{"formula": "O vacancy with 2 N in place of 2 O beside it near the interface of Al2SiO5 on GaN(0001)", "case": "depth 0.8 Å in a-Al2SiO5 from interface 1 with the Ga face (0001) of GaN", "xc": "HSE06", "remark": "one site in one model; involves a charge at which two N have bonded as N2 or its anion; the defect moves or rebonds away from this site", "total spin magnetisation in charge state +3 [Bohr magnetons]": 1, "largest atomic Hirshfeld spin population, on N, charge state +3 [Bohr magnetons]": 0.53}
{"formula": "HfO2", "sg": "Pca21", "case": "interstitial Mn", "xc": "DD-RSH-CAM", "remark": "this charge state isn't settled", "Mn–O nearest-neighbour bond length for charge +5 [angstrom]": 1.83, "Mn–O nearest-neighbour bond length for charge +4 [angstrom]": 1.83, "Mn–O nearest-neighbour bond length for charge +3 [angstrom]": 1.83, "Mn–O nearest-neighbour bond length for charge +2 [angstrom]": 1.95, "Mn–O nearest-neighbour bond length for charge +1 [angstrom]": 1.95, "Mn–O nearest-neighbour bond length for charge 0 [angstrom]": 1.94}
{"formula": "alpha-Al2O3", "case": "interstitial H atom paired with a Si substitutional on Al, M_tot = 1 μ_B at q = +1, M_tot = 0 μ_B at q = 0, metastable state at q = 0", "xc": "HISS + one-dimensional multiphonon theory with HSE06 coupling", "remark": "one charge is never the lowest (negative U); other routes probably dominate; such values missed their lab check badly, and real capture can be far faster", "electron-capture cross section of the +1 charge state at 300 K, direct multiphonon process [cm²]": 6.7e-16, "σ_p (direct multiphonon, 300 K, q = 0) [cm²]": 5.6e-24}
{"formula": "amorphous indium gallium oxide with an atomic In:Ga ratio of 2:1", "case": "Ga atom (neighbours O at 1.82, 1.87, 1.95, 2.02 and 2.13 Å; nearest metal In at 3.03 Å), defect-free, melt-quenched sample 8", "xc": "r2SCAN ΔSCF", "remark": "not checked against measurements; a learned potential made the glass", "Ga 2p BE shift vs. mean Ga BE of the defect-free film [eV]": -0.15}
{"formula": "reaction RhCp(CO)2* + O* → RhCp(CO)* + CO2* on Rh(211) precovered with 7.9 O per nm²", "case": "cell cross-section 1.78 nm^2", "xc": "optB88-vdW//rev-vdW-DF2", "remark": "the same calculation in rev-vdW-DF2 missed its lab check on clean surfaces' barriers; the layer rearranges into a higher form than its reference, and a lower one may exist; the clean surface's value is doubtful; the barrier may be too low, as DFT didn't follow the whole path; the clean surface was searched harder than the layer; the clean surface's cell may differ in width", "transition-state destabilisation relative to the clean surface, both energies referenced to the gas (positive = less stable) [eV]": 3.30}
{"formula": "amorphous InGaZnO4 with a surface OH density of 6.9 nm⁻²", "case": "N atom (in C7H12NOZr; bonded to 2 C and Zr, and to Ga of the surface) of the adsorbed product of the step O-Zr(C5H5)(NMe2)2* + H2O → O-Zr(C5H5)(NMe2)(OH)* + HNMe2 (earlier: ZrCp(NMe2)3 binds at O-H and loses NMe2 as HNMe2), at a coverage of 0.86/nm²", "xc": "r2SCAN ΔSCF on r2SCAN+rVV10 geometries", "remark": "its lab check passed, but had no case like this; one small patch, and a learned potential made the glass; the surface is metastable, as it has a lower form; the product may have lower forms", "BE(N 1s) relative to E_vac of the surface prior to adsorption (single-line experimental calibration) [eV]": 403.35}
{"formula": "Al2O3 film on the Si(001) substrate", "case": "Al atom (bonded to 4 O at 1.75 to 1.79 Å; 3.2 Å from the defect's centre; 1.7 Å into the amorphous Al2O3 from the interface) at a Si dangling bond (backed by two Si and one O) with P in place of the Si (charge -1; spin moment 1 μB; 0.8 Å into the Si from the interface) in a stack", "xc": "PBEsol ΔSCF on HSE06 geometries", "remark": "atoms' shifts narrowly missed their lab check; one small model of the interface; includes a wider rearrangement of the stack; the frozen core made Al's shifts 12% off in test molecules", "initial-state Al 2p CLS vs. the mean line of the defect-free a-Al2O3 interior [eV]": -0.98, "final-state contribution to the Al 2p core-level shift relative to the mean line inside defect-free amorphous Al2O3 [eV]": -0.35}
{"formula": "amorphous gallium zinc oxide with an atomic Ga:Zn ratio of 1:1", "case": "O atom (bonded to 1 Ga and 3 Zn; 3.17 Å from the defect) at an O vacancy (charge +2; the missing O was bonded to 2 Ga and 1 Zn; nearest metals Zn at 1.5 Å, Ga at 2.1 Å, Ga at 2.9 Å, Zn at 3.1 Å and Ga at 3.3 Å)", "xc": "LAK on r2SCAN geometries", "remark": "such values missed their lab check; a learned potential made the glass; includes a lasting rearrangement of the glass", "¹⁷O quadrupolar coupling constant C_Q [MHz]": 2.97}
{"formula": "RhSi", "sg": "#62", "case": "vacancy-mediated Ga diffusion, Si-site species + V_Si pair, cell setting with b < a < c", "xc": "PBEsol on r2SCAN geometries", "remark": "the same calculation in r2SCAN missed its lab check", "activation energy of diffusion at a fixed vacancy concentration [eV]": 0.84}
{"formula": "F_O defect in a-In-Zn-O (In/Zn = 1/3)", "case": "on a fourfold-coordinated O site with Zn (1.97, 1.99, 2.06 Å) and In (2.22 Å) neighbors in the pristine host", "xc": "DD-PBE0", "remark": "a learned potential made the glass; not checked against measurements; one site in one model", "Fermi level, counted upwards from the conduction band minimum, at which the ion takes two electrons and parts into a neutral O vacancy and a distant ion (charge +1) [eV]": 0.69}
{"formula": "monoclinic (P21/c) Hf0.5Zr0.5O2 with Al on 3.12% of the cation sites and P on 3.12% of the cation sites", "case": "stress-free, one quasi-random Hf15Zr15AlPO64 cell", "xc": "r2SCAN", "average low-frequency dielectric constant at constant strain": 19.0, "lowest principal static dielectric constant at constant strain": 15.8, "intermediate principal static κ at fixed strain": 19.6, "highest principal static relative permittivity at constant strain": 21.5}
{"formula": "gaseous Y2(OtBu)2(C5H5)4 in the saturated vapor over solid Y2(OtBu)2(C5H5)4", "case": "hypothetical P21/c molecular crystal with 2 formula units in the primitive cell, packing taken from the Er analog", "xc": "rev-vdW-DF2", "remark": "this method missed its lab check on differences between like compounds; melting and decomposition are ignored; this method overstates metal-organics' vapor pressures, on average over tenfold; a very soft mode may overstate the entropy and pressure; this functional's sublimation energies depend on the pseudopotentials", "vapor mole fraction y_i at P_sat = 1 Torr": 0.017}
{"formula": "polar Pca2_1 Hf0.5Zr0.5O2(001) slab between the Ti faces of two TiN(111) electrodes shorted together", "case": "8 cation planes thick, ordered alloy, rock-salt TiN strained to fit the film, abrupt single-domain model, polarization counted from cubic fluorite, with 1/2 O removed and 1/2 N added for each outermost cation at its top interface, polarized toward the top interface", "xc": "RPBE on r2SCAN+rVV10 geometries", "remark": "the same calculation in HSE06 missed its lab check; the film became distorted at an interface", "φ_Bn at the interface where P points from the electrode into the film [eV]": 0.88, "electron barrier height for polarization directed toward the interface [eV]": 0.46, "p-type SBH (polarization away from the interface) [eV]": 3.25, "p-type SBH (polarization into the interface) [eV]": 3.68}
{"formula": "RuCl2(CO)3(ads) → RuCl(CO)3(ads) + Cl(ads) over I-precovered (4.1 per nm²) Ru/Si-terminated RuSi(110) of the CsCl type", "case": "cell cross-section 0.97 nm^2", "xc": "harmonic transition-state theory on r2SCAN+rVV10//rev-vdW-DF2", "remark": "the same calculation in rev-vdW-DF2 missed its lab check on clean surfaces' barriers; may be too fast, as any rise to the separated fragments isn't counted", "log10(k_f/s⁻¹) at 200 °C": 3.7, "log10(k_f/s⁻¹) at 300 °C": 5.3, "log10(k_f/s⁻¹) at 400 °C": 6.5}
{"formula": "bare InAs(110)", "case": "reaction Si2H6(g) → SiH3* + SiH3* (dissociative adsorption; SiH3 goes to the In atom and SiH3 to the As atom) at two bonded surface atoms (bare In and bare As), periodic surface cell, 1.57 nm²", "xc": "r2SCAN+rVV10", "zero-point correction to E_a from the adsorbed state [eV]": -0.06, "ZPE correction to the transition state energy, referenced to the separated reactants [eV]": -0.04, "zero-point vibrational energy (ZPVE) correction to the adsorption energy of the reactant before it reacts [eV]": 0.03, "zero-point energy correction to the reaction energy from the separated reactants to the product [eV]": 0.02}
{"formula": "pristine (100) face of TiN", "case": "ordered monolayer of the alcohol C12H26O (R-OH → RO* + ½ H2, R = dodecyl), packing density 3.2 molecules/nm², 2 per supercell", "xc": "rev-vdW-DF2", "remark": "this kind of calculation missed its lab check; such tilts were far too large", "average angle between the molecular tails and the surface normal [deg]": 57}